First-principles data

Q: What does r2SCAN+rVV10 give for the etch step (*O)2SiF2 + HF(g) + HF(g) → (*O)SiF3 + *OH + HF(g) (HF breaking the Si-O back bond, with a second HF as the proton's relay; once the site has reacted with 1 HF) on a-SiO$_2$ with a free-OH surface coverage of 1.4 groups/nm² (at the Si that starts bonded to F at 1.58, F at 1.58, O at 1.59 and O at 1.60 Å, whose 1.60 Å bond breaks, 1.45 nm² cell) (remark: one patch of a glass that a learned potential made; one site of one small amorphous model; the surface is metastable, as it has a lower form)?
A: The length of the new Si-F bond in the product is 1.57 Å and the length of the new O-H bond in the product is 0.96 Å.